Calculated properties

formula  symmetry  case  method  remark  specific surface energy [J/m²]
orthorhombic CsPbBr3  -  (010) surface, film 9.1 angstroms in thickness  PBE+D3(BJ)  doubtful: it includes the strain energy of another functional's geometry  0.31
Hf2Mo2CN  Cmmm  (100) surface, film 10.4 angstroms in thickness  DFT (PBE)  doubtful: it includes the strain energy of another functional's geometry  2.12
LaOs2Si2  I4/mmm  (100) surface, film 8.4 angstroms in thickness  r2SCAN+rVV10  doubtful: it includes the strain energy of another functional's geometry  2.51
TiSiO4  C2/m  (100) surface, film 4.4 angstroms in thickness  DFT (PBEsol)  -  1.26